1. HfS2 (P63/mmc): revTPSS (remark: doubtful: it includes the strain energy of another functional's geometry) energy relative to the 1T phase 214.2 meV/atom
2. SnSe₂ (Pa-3): PBE+D3(BJ) energy relative to the 1T phase 199.3 meV/atom